First-principles data

According to LAK on r2SCAN geometries, an O atom (bonded to 1 In, 1 Ga and 1 Zn; 3.89 Å from the defect) at an O vacancy holding one H (charge +1; as H on metal; the missing O was bonded to 2 Ga and 1 Zn; nearest metals Ga at 1.7 Å, Zn at 1.8 Å, Ga at 2.1 Å, Zn at 3.6 Å and In at 3.6 Å) in amorphous InGaZnO₄ quenched at 3 K/ps (remark: such values missed their lab check; a learned potential made the glass; includes a lasting rearrangement of the glass) has a ¹⁷O quadrupolar coupling constant C_Q of 4.74 MHz. At the r2SCAN meta-GGA level, F on O's site in amorphous In-Ga-Zn oxide (In:Ga:Zn = 1:3:6) (at an O site originally bonded to Ga at 1.84 Å, Zn at 1.99 Å, Zn at 2.01 Å, Zn at 2.07 Å, Fermi level at the conduction band minimum, against ½F2 and ½O2) (remark: a learned potential made the glass; not checked against measurements; one site in one model) shows a defect formation energy, q = +1 of -0.84 eV.